We ran r²SCAN+rVV10 on a (001)-oriented surface of hafnium platinum germanide (HfPtGe) (#62) (film thickness 7.6 Å) and found that its surface energy is 2.39 J/m². We ran PET-MAD-S 1.6 (machine-learned potential) on a (10-11)-oriented surface of intermetallic Ti2Ta (#191) (film thickness 11.3 Å) (remark: doubtful: the cells may differ in a second way, such as a distortion that only some of them made, so their differences needn't come from the stated change) and found that its surface energy is 2.35 J/m². When the (110) surface of Ge2SnTe4 (C2/m) (3.9 Å film) is calculated with DFT (PBEsol), the surface energy is 0.29 J/m². We ran PET-OMAD-S (machine-learned potential) on the (11-20) surface of TaRuGe (P-6m2) (4.3 Å film) and found that its surface energy is 2.10 J/m². When a (10-10)-oriented surface of intermetallic NiCu2Zn3 (#164) (film thickness 3.5 Å) is calculated with BEEF-vdW (remark: doubtful: it includes the strain energy of another functional's geometry), the surface energy is 1.16 J/m². We ran r2SCAN meta-GGA on a (100)-oriented surface of CuYOSe (#129) (film thickness 7.7 Å) and found that its surface energy is 0.94 J/m². When a (11-20)-oriented surface of ordered Mg0.2Cd0.8S (#160) (film thickness 6.2 Å) is calculated with DFT (PBEsol), the surface energy is 0.50 J/m². We ran r2SCAN meta-GGA on a (100)-oriented surface of calcium iron nickel arsenide (CaFeNiAs2) (#119) (film thickness 7.9 Å) (remark: not the ground state) and found that its surface energy is 1.02 J/m².